{"formula": "triclinic C18H14O4", "sg": "P-1, triclinic", "xc": "HSE06", "calculated band gap [eV]": 2.8}
{"formula": "tetragonal In2Ag2Ba", "sg": "I4/mmm, tetragonal", "xc": "r2SCAN", "interband ε2 (0.5 eV)": 39, "interband ε2 (0.75 eV)": 35, "interband ε2 (1 eV)": 33, "interband ε2 (1.25 eV)": 28, "interband ε2 (1.5 eV)": 27, "interband ε2 (2 eV)": 13}
{"formula": "rhombohedral In3Ag8Sr", "sg": "R3m, rhombohedral", "xc": "r2SCAN", "states at the Fermi level [per eV per atom]": 0.48}
{"formula": "cubic Y3BBi", "sg": "Pm-3m, cubic", "xc": "r2SCAN+rVV10", "wavelength (dip in reflectance) [nm]": 480, "reflectance (dip in reflectance) [%]": 37}
{"formula": "orthorhombic CuP4N7", "sg": "Pmn2_1, orthorhombic", "xc": "r2SCAN", "field gradient Vzz (Cu) [×10²¹ V/m²]": 11.5, "field gradient's asymmetry (Cu)": 0.04, "quadrupole coupling size (Cu) [MHz]": 61.4, "highest NQR line (Cu) [MHz]": 30.7}
{"formula": "La4Ni3Zn", "sg": "Pmm2", "xc": "r2SCAN", "states at the Fermi level per eV per atom of its element (La 5d)": 1.06, "states at the Fermi level per eV per atom of its element (La 4f)": 0.099, "states at the Fermi level per eV per atom of its element (Ni 3d)": 0.35, "states at the Fermi level per eV per atom of its element (Zn 3d)": 0.012}
{"formula": "rhombohedral Zn2Eu3Sb3O14", "sg": "R-3m, rhombohedral", "xc": "r2SCAN", "site moments (Eu) [μB]": 6.00}
{"formula": "orthorhombic CoNiTe2", "sg": "Ibam, orthorhombic", "xc": "r2SCAN+rVV10", "states at the Fermi level [per eV per atom]": 0.54}
{"formula": "SrAg2GaF8", "sg": "P2/m", "xc": "HSE06", "sizes of the largest moments within atomic spheres (Ag) [μB]": 0.33, "sizes of the largest moments within atomic spheres (F) [μB]": 0.12}
{"formula": "monoclinic HgPbBaO2Br2", "sg": "Cm, monoclinic", "xc": "HSE06", "calculated band gap [eV]": 3.9}
{"formula": "orthorhombic ordered RbAuTe0.5Se0.5", "sg": "Amm2, orthorhombic", "xc": "r2SCAN + spin-orbit coupling", "valence spin splitting [meV]": 0.00, "conduction spin splitting [meV]": 120, "conduction spin splitting coefficient α [eV Å]": 0.66}
{"formula": "triclinic C2H6Cl3O2Ta", "sg": "P-1, triclinic", "xc": "r2SCAN+rVV10 shifted to the HSE06 gap", "refractive index at long wavelengths": 1.82, "electronic permittivity": 3.30, "refractive index at 589 nm": 1.86, "birefringence at long wavelengths": 0.115, "birefringence at 589 nm": 0.135, "Abbe number": 24}